Calculations on the point defect v(Cl)[0] in trigonal Cl6CsLiTe (space group P312, #149) (27-atom cell, from the pure elements) with PBEsol yield a defect formation energy of 1.90 eV.
Calculations on the point defect v(Hf)[0] (site 1 of 4) in monoclinic Hf4SSe3Te4 (space group Pm, #6) (24-atom cell, from the pure elements) with rVV10 yield a defect formation energy of 4.16 eV.
With HSE06+D3(BJ), we obtain for the point defect Te(i)[0] in trigonal ClSbTe (space group P3m1, #156) (27-atom cell, from the pure elements) (remark: doubtful: it includes the strain energy of another functional's geometry) a defect formation energy of 1.68 eV.
With TM, we obtain for the point defect v(Ni)[0] (16-fold site) in cubic Ni5Ta (space group F-43m, #216) (24-atom cell, Ni-rich) (remark: doubtful: it includes the strain energy of another functional's geometry) a defect formation energy of 2.50 eV.
With SOGGA11, we obtain for the point defect v(Zn)[0] (next to 4 S) in monoclinic Mg2S4SeZn3 (space group Cm, #8) (30-atom cell, from the pure elements) (remark: doubtful: it includes the strain energy of another functional's geometry) a defect formation energy of 4.12 eV.
With r²SCAN+rVV10, we obtain for a neutral Te vacancy (next to 6 Sb) in Ge3Sb2Se3Te3 (space group P1) (33-atom cell, from the pure elements) (remark: doubtful: it includes the strain energy of another functional's geometry) a defect formation energy of 1.53 eV.
Calculations on the point defect v(Ru)[0] in tetragonal Ge2Ru2Sc (space group I4/mmm, #139) (25-atom cell, from the pure elements) with PET-OMat-S (machine-learned potential) yield a defect formation energy of 0.74 eV.
With r2SCAN, we obtain for the point defect v(Ba)[0] (next to 8 Au and 4 Ge) in orthorhombic Au3Ba2Ge (space group Pmm2, #25) (24-atom cell, from the pure elements) a defect formation energy of 3.37 eV.
Calculations on the point defect B(P)[0] (site 6 of 6) in triclinic Al3B2InP6 (space group P1, #1) (24-atom cell, from the pure elements) with optB88-vdW (remark: doubtful: it includes the strain energy of another functional's geometry) yield a defect formation energy of 1.62 eV.
With MACE-MPA-0 (machine-learned potential), we obtain for the point defect v(In)[0] (10-fold site) in hexagonal Ba3In5 (space group P6_3/mmc, #194) (32-atom cell, Ba-rich) a defect formation energy of 0.54 eV.
Calculations on the point defect v(Sn)[0] (site 1 of 2) in a sheet of MgO4Sn3 (32-atom cell, from the pure elements) with SCAN+rVV10 (remark: doubtful: it includes the strain energy of another functional's geometry) yield a defect formation energy of 2.99 eV.
Calculations on a neutral Ta-on-W antisite in TaWMo2 (space group P4/mmm) (32-atom cell, from the pure elements) with PBEsol yield a defect formation energy of -0.35 eV.
With r2SCAN, we obtain for the point defect v(Zn)[0] in rhombohedral CdSe3TeZn3 (space group R3m, #160) (32-atom cell, from the pure elements) a defect formation energy of 3.23 eV.
Calculations on the point defect C(i)[0] in cubic GaMg3Ni2 (space group Fd-3m, #227) (24-atom cell, from the pure elements) with PBEsol yield a defect formation energy of 2.43 eV.
With r2SCAN, we obtain for the point defect v(Cu)[0] (site 1 of 3) in tetragonal Cu4GaSn3Sr2 (space group P-4m2, #115) (30-atom cell, from the pure elements) a defect formation energy of 0.54 eV.
Calculations on the point defect v(Y)[0] in tetragonal CuGa2Rh4Y (space group P4/mmm, #123) (32-atom cell, from the pure elements) with PET-OMat-S (machine-learned potential) yield a defect formation energy of 3.46 eV.